Calculated properties

ferroelectric orthorhombic HfO₂, Y_Hf-Ta_Hf complex, charge +1, spin 1/2, about C1 symmetry, nucleus: O with 3 Hf at 2.09 to 2.17 Å and 1 Y at 3.04 Å, 2.7 Å from the atom with the most spin by PBEsol on HSE06 geometries (remark: the electron may be partly the host's own) → isotropic ¹⁷O HFCC -5.56 MHz, ¹⁷O dipolar hyperfine coupling T (A∥ = a_iso + 2T) -11.8 MHz, ¹⁷O quadrupole coupling constant 0.93 MHz, spin-up minus spin-down electron count in the atom's Voronoi cell 0.075 electrons
α-quartz SiO₂, Hf_Si-F_O complex, charge 0, spin 1/2, about C1 symmetry, nucleus: O with 1 Si at 1.60 Å and 1 Hf at 1.91 Å, 4.58 Å from the atom with the most spin by DD-PBE0 on HSE06 geometries (remark: this charge is never the stable one) → isotropic ¹⁷O HFCC -16.0 MHz, ¹⁷O dipolar hyperfine coupling T (A∥ = a_iso + 2T) -2.96 MHz, ¹⁷O quadrupole coupling constant -3.04 MHz, spin-up minus spin-down electron count in the atom's Voronoi cell 0.016 electrons
sapphire (Al₂O₃), point defect Agᵢ, charge 0, spin 1/2, about C3 symmetry, nucleus: O with 3 Al at 1.80 to 1.90 Å and 1 Ag at 2.22 Å, 2.46 Å from the atom with the most spin, mean of 3 alike by HSE06 (remark: this charge is never the stable one) → isotropic ¹⁷O HFCC -150 MHz, ¹⁷O dipolar hyperfine coupling T (A∥ = a_iso + 2T) -16.0 MHz, ¹⁷O quadrupole coupling constant 2.52 MHz, EFG asymmetry (Vxx − Vyy)/Vzz 0.85, spin-up minus spin-down electron count in the atom's Voronoi cell 0.108 electrons, site-projected net spin of s character (PAW sphere) 0.016 electrons
monoclinic ZrO₂ [P2₁/c], Ti_Zr-Ge_Zr complex, charge +1, spin 1/2, about C1 symmetry, nucleus: O with 1 Ti at 1.91 Å and 2 Zr at 2.11 to 2.14 Å, 2.57 Å from the atom with the most spin by PBEsol on HSE06 geometries (remark: a lower, rearranged state exists) → isotropic ¹⁷O HFCC -2.97 MHz, ¹⁷O dipolar hyperfine coupling T (A∥ = a_iso + 2T) -4.09 MHz, ¹⁷O quadrupole coupling constant -1.24 MHz, spin-up minus spin-down electron count in the atom's Voronoi cell 0.024 electrons